monoclinic MgSnVO3F3 (P2_1/c) by HSE06 (remark: without scattering by spins) → lattice contribution to the a-axis thermal conductivity at room temperature (HSE06 + BTE) 7.45 W/mK, bb component of the lattice thermal conductivity tensor at room temperature (BTE with HSE06 force constants) 9.54 W/mK, BTE-predicted c-direction phonon thermal conductivity κph at room temperature in HSE06 11.32 W/mK, average isotopically pure lattice thermal conductivity at room temperature (BTE, HSE06) 9.57 W/mK, highest principal lattice thermal conductivity at room temperature from the Peierls–Boltzmann equation with the HSE06 hybrid functional 11.52 W/mK